First-principles data

Formula; Space group; Case; Method; Remark; Result
MgLaPd2; R-3m; -; PBEsol; -; "DOS within ~0.2 eV of EF 0.480 states/eV per atom; ⟨vF⟩ 5.066 10⁵ m/s"
V8CrW; C2/m; -; PBEsol; -; "DOS within ~0.2 eV of EF 1.358 states/eV per atom; Hill-averaged shear modulus GH 52.34 GPa; polycrystalline Young's modulus (Hill) 145.3 GPa; VRH Poisson's ratio 0.388; longitudinal sound speed in the polycrystalline material 5.904 km/s; vt (polycrystal) 2.525 km/s"
Ca2Pt2Hg; Immm; in the Ca2Pt2Zn lattice; r2SCAN+SOC; -; DOS within ~0.2 eV of EF 0.424 states/eV per atom
TaNbN2; P-3m1; +1.5% biaxial strain in the (11-20) plane; r2SCAN; -; "DOS within ~0.2 eV of EF 0.232 states/eV per atom; strain energy 9.247 meV atom⁻¹; average in-plane normal stress (+ tensile, − compressive) 9.506 GPa"
Mo7Co; Im-3m; -; r2SCAN-L; -; "DOS within ~0.2 eV of EF 0.806 states/eV per atom; spin polarization near the Fermi level 14.92 %; highest spin magnetic moment among all atomic sites 1.580 Bohr magnetons"
SrFe2Se4; I4/m; +0.8% isotropic strain within the (001) plane; PBEsol; -; "DOS within ~0.2 eV of EF 0.706 states/eV per atom; spin polarization near the Fermi level -24.05 %; highest spin magnetic moment among all atomic sites 0.494 Bohr magnetons; strain energy 0.622 meV atom⁻¹; average in-plane normal stress (+ tensile, − compressive) 0.657 GPa"
MgHf2B6; P6/mmm; in the MgNb2B6 lattice; PBEsol; -; DOS within ~0.2 eV of EF 0.147 states/eV per atom
NbWGe; P4/nmm; -; LDA; -; DOS within ~0.2 eV of EF 0.708 states/eV per atom
Ti3Mo4; I4/mmm; pressurized to 5 GPa; vdW-DF2; -; DOS within ~0.2 eV of EF 1.162 states/eV per atom
PdAuAg2Sn6; P2; under uniaxial strain of +1.6% in the [100] direction; mBEEF; -; DOS within ~0.2 eV of EF 0.395 states/eV per atom
B4N3Sb; Amm2; -; PBEsol; -; DOS within ~0.2 eV of EF 0.153 states/eV per atom
TaMoIrRh; Pmmm; -; rev-vdW-DF2; -; "DOS within ~0.2 eV of EF 0.794 states/eV per atom; Hill-averaged shear modulus GH 132.4 GPa; polycrystalline Young's modulus (Hill) 344.3 GPa; VRH Poisson's ratio 0.300; longitudinal sound speed in the polycrystalline material 5.445 km/s; vt (polycrystal) 2.911 km/s"
Ba2SnSb2; Immm; -; AM05; -; DOS within ~0.2 eV of EF 0.462 states/eV per atom
Ni3CuAl2; P3m1; +2.4% biaxial strain in the (11-20) plane; PBEsol; -; "DOS within ~0.2 eV of EF 0.758 states/eV per atom; strain energy 12.02 meV atom⁻¹; average in-plane normal stress (+ tensile, − compressive) 6.664 GPa"
ReF6; R-3; -; LDA; -; "DOS within ~0.2 eV of EF 1.001 states/eV per atom; spin polarization near the Fermi level 96.11 %; highest spin magnetic moment among all atomic sites 0.683 Bohr magnetons"
CrB-type VB; -; -; vdW-DF3-opt2; -; "DOS within ~0.2 eV of EF 0.307 states/eV per atom; ⟨vF⟩ 3.986 10⁵ m/s"
Mo3Fe; Pm-3n; -; PBEsol; -; "DOS within ~0.2 eV of EF 0.886 states/eV per atom; Hill-averaged shear modulus GH 122.0 GPa; polycrystalline Young's modulus (Hill) 316.6 GPa; C11 506.8 GPa; C12 136.7 GPa; C44 91.78 GPa"
TiMnCo6; P4/mmm; -; LDA; -; "DOS within ~0.2 eV of EF 1.153 states/eV per atom; spin polarization near the Fermi level 21.18 %; highest spin magnetic moment among all atomic sites 1.184 Bohr magnetons"
D019 MoCo3; P6_3/mmc; (0001)-plane biaxial strain: +1%, cell clamped out of plane; PBEsol; -; "DOS within ~0.2 eV of EF 0.813 states/eV per atom; spin polarization near the Fermi level -3.02 %; highest spin magnetic moment among all atomic sites 0.337 Bohr magnetons; strain energy 4.546 meV atom⁻¹; average in-plane normal stress (+ tensile, − compressive) 6.618 GPa"
YCoIn5; P4/mmm; under uniaxial strain of +0.8% in the [001] direction; PBEsol; -; "DOS within ~0.2 eV of EF 0.343 states/eV per atom; strain energy 0.465 meV atom⁻¹; uniaxial normal stress (compression negative) 0.863 GPa"
Al3PAs2; P-3m1; -; rVV10; -; DOS within ~0.2 eV of EF 0.402 states/eV per atom
SrPdAl3; I4mm; -; AM05; -; DOS within ~0.2 eV of EF 0.445 states/eV per atom
Sn2Te3; R-3m; -1.5% biaxial strain in the (0001) plane; optB88-vdW; -; DOS within ~0.2 eV of EF 0.499 states/eV per atom
AuCu2Al; F-43m; -; TM; -; "DOS within ~0.2 eV of EF 0.265 states/eV per atom; ⟨vF⟩ 12.11 10⁵ m/s"
Ga2AlN2P; P3m1; -; LDA+SOC; -; DOS within ~0.2 eV of EF 0.082 states/eV per atom
MnAgTl2Te4; I-42m; -; LDA; -; "DOS within ~0.2 eV of EF 0.394 states/eV per atom; spin polarization near the Fermi level -39.09 %; highest spin magnetic moment among all atomic sites 3.616 Bohr magnetons"
Y2Pd4In3; P-3m1; -; r2SCAN; -; DOS within ~0.2 eV of EF 0.417 states/eV per atom
KU2Te6; Immm; -; PBEsol; -; "DOS within ~0.2 eV of EF 1.680 states/eV per atom; spin polarization near the Fermi level 92.34 %; highest spin magnetic moment among all atomic sites 1.916 Bohr magnetons"
Hf2GaN; R3m; -; TM; -; "DOS within ~0.2 eV of EF 0.344 states/eV per atom; ⟨vF⟩ 5.280 10⁵ m/s"
Ni6IrPt; P4/mmm; -; PBEsol; -; "DOS within ~0.2 eV of EF 1.698 states/eV per atom; spin polarization near the Fermi level -16.76 %; highest spin magnetic moment among all atomic sites 0.467 Bohr magnetons"
hexagonal epsilon-NbN; -; -; r2SCAN; -; DOS within ~0.2 eV of EF 0.561 states/eV per atom
YTaGe; P4/nmm; -; BEEF-vdW; doubtful: the average over energy may be far from the value at the Fermi level itself, and can even change the other way; DOS within ~0.2 eV of EF 0.976 states/eV per atom